ordered Ca₂Sn₀.₅Si₀.₅O₄ (Cmmm) by PBEsol (remark: without LO-TO splitting) => ω_max(Γ) 870 cm⁻¹
Fe₂CoNi₈ (C2/m) by SevenNet-l3i5 (machine-learned potential) (remark: without LO-TO splitting) => ω_max(Γ) 259 cm⁻¹
VTi₂Si₂C₅ (P3m1) by HSE06 (remark: without LO-TO splitting) => ω_max(Γ) 824 cm⁻¹
Cu₄HF₃ (Pm3̄m) by PET-MAD-S 1.6 (machine-learned potential) (remark: without LO-TO splitting) => ω_max(Γ) 287 cm⁻¹
SrCd₂N₂ (P3̄m1) by PBEsol (remark: without LO-TO splitting) => ω_max(Γ) 357 cm⁻¹
Sc₂InTe (R3̄m) by PBEsol (remark: without LO-TO splitting) => ω_max(Γ) 241 cm⁻¹
SiBi₄Se₇ (P3̄m1) by rVV10 (remark: without LO-TO splitting) => ω_max(Γ) 221 cm⁻¹
NaAlCr₂O₈ (C2/m) by SevenNet-l3i5 (machine-learned potential) (remark: without LO-TO splitting) => ω_max(Γ) 1041 cm⁻¹
LaCoIr (Imma), at 5 gigapascals by PBEsol (remark: without LO-TO splitting) => ω_max(Γ) 238 cm⁻¹
Li₃AsSe₄ (P4̄3m) by BEEF-vdW (remark: without LO-TO splitting) => ω_max(Γ) 543 cm⁻¹
HfTe₂ (P3̄m1) by PBEsol (remark: without LO-TO splitting) => ω_max(Γ) 183 cm⁻¹
La₃Rh₄Ga₄ (Immm) by PET-OMAD-S (machine-learned potential) (remark: doubtful: it relaxed to a cell whose proportions differ from the given one's by over 8%; without LO-TO splitting) => ω_max(Γ) 237 cm⁻¹
FeRhAl₂ (P4/mmm) by PBEsol (remark: without LO-TO splitting) => ω_max(Γ) 391 cm⁻¹
Ag₂Rh₅ (I4/mmm) by PET-OMat-S (machine-learned potential) (remark: without LO-TO splitting) => ω_max(Γ) 223 cm⁻¹
WAu₄ (I4/m) by PBEsol (remark: without LO-TO splitting) => ω_max(Γ) 152 cm⁻¹
ZnTaNi₂ (P4/mmm) by SevenNet-l3i5 (machine-learned potential) (remark: without LO-TO splitting) => ω_max(Γ) 220 cm⁻¹